DFT results

According to PBEsol, Zn2SSe in P3m1 has a unit-cell parameter a of 3.880 Å, a unit cell dimension c of 6.379 Å, a D$_{calc}$ of 4.826 g/cc, an average nearest-neighbor distance of 2.352 Å and a closest atom–atom distance of 2.321 Å.
According to PBE, a neutral O vacancy (site 4 of 4) in TaAsO5 in Pnma (28-atom cell) has a calculated largest gap near E$_{F}$ of 2.929 eV and a calculated highest occupied to lowest unoccupied eigenvalue gap of 2.929 eV.
According to PBE, a neutral interstitial Cu atom (Cu$_{i}$) in rocksalt IRb in Fm$\bar{3}$m, no. 225 (32-atom cell, I-rich growth conditions) has a defect formation energy of 2.9 eV.
At the r2SCAN level, the LaLuO$_{6}$Y$_{2}$ (11$\bar{2}$0) surface in P3m1, no. 156 (3.7 Å thick layer) shows a calculated direct band gap of 3.407 eV.
At the PBE level, PbSSeSn in I$\bar{4}$m2, no. 119 (remark: doubtful: it includes the strain energy of another functional's geometry) shows an enthalpy of mixing ΔH$_{mix}$ from the P4/mmm end members SnPbSe$_{2}$ and SnPbS$_{2}$ of 7.958 meV atom⁻¹.
According to LDA, a two-dimensional crystal of C in R$\bar{3}$m, no. 166 (2 layers thick) (remark: doubtful) has a work function Φ of 4.5 eV. In experiments on C (graphene), the work function is 4.5 eV (monolayer, undoped).
According to PBE+D3(BJ), a neutral interstitial Li atom (Li$_{i}$) in rhombohedral Sb$_{2}$Se$_{3}$ (calculated in a cell of 35 atoms) has a calculated highest occupied to lowest unoccupied eigenvalue gap of 0.000 eV.
At the PBEsol level, MgO in Fm$\bar{3}$m, no. 225 shows a polycrystalline longitudinal elastic wave velocity v$_{l}$ of 9.597 km/s, a polycrystalline shear wave velocity of 6.052 km/s and a Θ$_{D}$ (elastic) of 936.2 K. In experiments on it, the longitudinal speed of sound is 9.57 km/s, the transverse speed of sound is 6.05 km/s (298 K) and the Debye temperature is 950 K (cubic, single crystal).
At the PBEsol level, a (100) thin film of Pd$_{3}$Pt$_{2}$ (thickness ≈ 8 Å, indexed as {211} in the underlying cubic cell, Ru substituted for the outermost Pd) shows a work function Φ of 5.1 eV.
At the PBE level, a two-dimensional crystal of BN in Fmm2, no. 42 (1L) shows a calculated band gap of 4.6 eV. Experiment gives BN (hexagonal, P63/mmc) a band gap of 5.9 eV (monolayer, 298 K, approximate value).
At the PBEsol level, Ni$_{3}$Pd$_{2}$ in Immm, no. 71 shows an electronic density of states near the Fermi level (within about 0.2 eV) of 1.594 states/eV per atom, a spin polarization near E$_{F}$ of -78.15 % and a max. atomic spin moment m$_{s}$ of 0.793 Bohr magnetons.
At the PBE level, CuIn$_{2}$Ni in P4/mmm, no. 123 shows a unit-cell parameter a of 3.221 Å, a unit cell dimension c of 6.365 Å, a D$_{calc}$ of 8.847 g/cc, an average nearest-neighbor distance of 2.763 Å and an average distance between In and its 14 nearest neighbours of 2.963 Å.